Simulation summary

r2SCAN with semicore states gives a Zn atom (bonded to 4 O at 1.96 to 2.10 Å) in underdense amorphous InGaZnO4 of density 4.75 g/cm³ (pristine, quenched model 2) (remark: such values missed their lab check; a learned potential made the glass) a C_Q(⁶⁷Zn) of -19.6 MHz.